DFT results

AuBa$_{2}$P (R$\bar{3}$m, #166), neutral H at an interstitial site, 28-atom supercell, elemental reference states
functional: DFT (PBEsol)
remark: doubtful
ΔE$_{f}$: -0.31 eV

Se$_{2}$TaTe$_{2}$Zr (P$\bar{3}$m1, #164), neutral Ta-on-Te antisite defect, 24-atom supercell, elemental reference states
functional: r²SCAN-L
remark: doubtful: it includes the strain energy of another functional's geometry
ΔE$_{f}$: 2.89 eV

Sr2CaPbSe4 (P2/m), neutral Sr vacancy (site 2 of 2), 32-atom cell, from the pure elements
functional: HSE06 hybrid DFT
remark: doubtful: it includes the strain energy of another functional's geometry
ΔE$_{f}$: 7.15 eV

MgHgZn3Te5 (Cm), neutral Zn vacancy (site 2 of 3), 30-atom cell, from the pure elements
functional: PET-OMAD-S (machine-learned potential)
ΔE$_{f}$: 2.28 eV

HgGeTe (P3m1), neutral Hg vacancy, 27-atom cell, from the pure elements
functional: PET-OMAD-S (machine-learned potential)
ΔE$_{f}$: 0.35 eV

Al$_{2}$AuNb (P4/mmm, #123), neutral vacant Al site, 32-atom supercell, elemental reference states
functional: HSE06 hybrid DFT
remark: doubtful: it includes the strain energy of another functional's geometry
ΔE$_{f}$: 2.47 eV

SrPdAuGa2 (Cmme), neutral Pd-on-Ga antisite (4-fold site), 30-atom cell, from the pure elements
functional: MACE-MPA-0 (machine-learned potential)
ΔE$_{f}$: 0.08 eV

Ag$_{2}$Pd$_{5}$Zr (I4/mmm, #139), neutral H at an interstitial site, 32-atom supercell, elemental reference states
functional: HSE06 hybrid DFT
remark: doubtful: it includes the strain energy of another functional's geometry
ΔE$_{f}$: 0.01 eV

H$_{6}$Li$_{4}$Ru (R$\bar{3}$c, #167), neutral vacant Li site (8-fold site), 44-atom supercell, elemental reference states
functional: r2SCAN meta-GGA
ΔE$_{f}$: 3.02 eV

IrMg$_{4}$RhSn$_{2}$ (P$\bar{6}$m2, #187), neutral vacant Sn site (next to 3 Rh), 32-atom supercell, elemental reference states
functional: PET-OMat-S (machine-learned potential)
ΔE$_{f}$: 2.60 eV

HfO$_{8}$Ti$_{3}$ (Cm, #8), neutral vacant Ti site (site 2 of 3), 36-atom supercell, elemental reference states
functional: DFT (PBEsol)
ΔE$_{f}$: 15.91 eV

BiSbSc$_{2}$Te$_{6}$ (Cm, #8), neutral vacant Te site (site 4 of 6), 30-atom supercell, elemental reference states
functional: HSE06+D3(BJ)
remark: doubtful: it includes the strain energy of another functional's geometry
ΔE$_{f}$: 3.06 eV

PtSSe$_{3}$Zr (Pm, #6), neutral S-on-Se antisite defect (site 3 of 3), 24-atom supercell, elemental reference states
functional: PET-OMat-S+D3(BJ) (machine-learned potential)
ΔE$_{f}$: -0.40 eV

Al$_{3}$Co$_{3}$CuRu (P4mm, #99), neutral Ru-on-Al antisite defect (next to 8 Al, 4 Co, 1 Cu and 1 Ru), 32-atom supercell, elemental reference states
functional: DFT (PBEsol)
ΔE$_{f}$: 0.99 eV

Zr4NbC5 (R-3m), neutral C vacancy (site 2 of 3), 30-atom cell, from the pure elements
functional: MACE-MPA-0 (machine-learned potential)
ΔE$_{f}$: 0.89 eV

GaIrV$_{6}$ (Pm$\bar{3}$, #200), neutral vacant vanadium site, 32-atom supercell, elemental reference states
functional: DFT (PBEsol)
ΔE$_{f}$: 2.84 eV